Crystal  Space group  System  observed  Functional  Remark  Result
Mg2SeTe  R-3m  (11-20) surface, 8.0 Å film  -  DFT (LDA)  -  electron affinity χ 3.93 eV
ordered Sn0.5Ge0.5Se  P21/c  freestanding sheet, number of layers: 2  -  r2SCAN+rVV10  -  mean nearest-neighbour (NN) spacing 2.593 Å; thickness between the outermost atoms 8.625 Å; average interlayer spacing 5.604 Å
ordered Ge0.25Si0.75  P3m1  Al_Si (site 3 of 6), 1 of 24 replaced  -  AM05  -  computed width of the largest electronic gap close to E_F 0.216 eV; computed energy gap between occupied and unoccupied states 0.000 eV
Zr3Nb4N7  Cm  V_Zr^0 (site 3 of 3), 42 atoms per supercell, pure elements as reference  -  DFT-HSE06  doubtful: it includes the strain energy of another functional's geometry  energy of formation 2.10 eV
Li2RuSnO6  Pnn2  -  -  DFT-HSE06  -  maximum spin magnetic moment on a single atom 1.173 μ_B
Cu9Al4  P-43m  V_Cu^0 (site 4 of 6), 52 atoms/cell  -  optB86b-vdW  -  mean density of states in a window of roughly ±0.4 eV centred on E_F 0.210 states/eV per atom
Ga4Al2P3As3  P-4m2  In substituting for Ga (site 1 of 2), 1 in 16  -  DFT-r2SCAN  -  ΔE_sub 0.38 eV
Hf6FeSn2  P-62m  -  -  DFT-HSE06  -  mean density of states in a window of roughly ±0.4 eV centred on E_F 0.566 states/eV per atom
Mg2Pt4AlSi3  P-4m2  neutral Al-on-Mg antisite, 40-atom cell, from the pure elements  -  DFT-r2SCAN  -  energy of formation 1.15 eV
HfNi3Ge2  P63/mmc  -  -  SevenNet-0 (machine-learned potential)  -  wavenumber of the lowest-lying optical phonon at the Brillouin zone centre (negative if imaginary) 26.00 cm-1
pyrochlore Y2V2O7  -  -  -  DFT-HSE06  -  mean density of states in a window of roughly ±0.4 eV centred on E_F 0.000 states/eV per atom; maximum spin magnetic moment on a single atom 0.885 μ_B
fcc Co (111)  -  4.0 Å thick layer  Co (fcc, Fm-3m): work function 5 eV  DFT-HSE06  doubtful  vacuum work function 4.28 eV
ZrWMoN2 (010)  Cc  7.8 Å thick layer  -  TM  -  mean density of states in a window of roughly ±0.2 eV centred on E_F 0.514 states/eV per atom
HfTaTi2Se8  Cm  H_i^0, 36 atoms/cell  -  rVV10  -  mean density of states in a window of roughly ±0.4 eV centred on E_F 0.441 states/eV per atom
MoNbAs3  C2/m  Mo_Nb^0, 30 atoms/cell  -  DFT-r2SCAN  -  mean radial shift ⟨Δr⟩ of the defect's first neighbours (negative if inward) -0.033 Å; max. displacement of host atoms 0.058 Å
LaIrO5  C2/c  N_O (site 1 of 3), with 10% nitrogen  -  DFT-PBEsol  -  mean density of states in a window of roughly ±0.4 eV centred on E_F 0.514 states/eV per atom; spin polarisation near the Fermi level 9.74 %; total magnetic moment per cell 0.914 μ_B; maximum spin magnetic moment on a single atom 0.158 μ_B
Ni5Si  Pmmn  -  -  MACE-MPA-0 (machine-learned potential)  -  cell volume per atom 10.8 Å³/atom
B1 ZnO  -  Ta_Zn, 1 of 27 replaced  -  DFT-r2SCAN  -  unit-cell parameter a 4.318 Å; mean dopant-site bond length (CN = 6) 2.040 Å; lattice volume change on a per-atom basis 3.561 %
Hf2NbCN2 (110)  I4mm  11.2 Å thick layer  -  rMS-RPBEl  -  vacuum work function 2.51 eV
Ag9Cu  P4/mmm  -  -  DFT-PBEsol  -  mean density of states in a window of roughly ±0.2 eV centred on E_F 0.278 states/eV per atom
InAlS3  Cmc21  freestanding sheet, number of layers: 2  -  TM  -  IP 6.93 eV
AgAlSnSe4  I-4  As_Se, 1 of 20 replaced  undoped AgAlSnSe4 (tetragonal): band gap 1.85 eV  DD-RSH-CAM  -  computed width of the largest electronic gap close to E_F 1.627 eV; computed energy gap between occupied and unoccupied states 1.627 eV; total magnetic moment per cell 1 μ_B; maximum spin magnetic moment on a single atom 0.420 μ_B
MgNi2As (010)  Cmcm  4.8 Å thick layer  -  mTASK  -  vacuum work function 3.55 eV
Au3Ag2 (110)  I4/mmm  4.0 Å thick layer  -  DFT-r2SCAN  doubtful  vacuum work function 4.97 eV